AgMg₂GaTe₄ [I-4] (temperature: 300) was studied in Boltzmann equation in r2SCAN, where its mean lattice thermal conductivity at 300 K by the Boltzmann equation in r2SCAN equals 2.92 W/(m K), its lattice thermal conductivity in its worst direction at 300 K by the Boltzmann equation in r2SCAN equals 2.68 W/(m K), its ratio of the best direction's lattice thermal conductivity to the worst's at 300 K by the Boltzmann equation in r2SCAN equals 1.13 and its mean width of the phonons, as a share of their frequency, in r2SCAN at 300 K equals 1.6 %.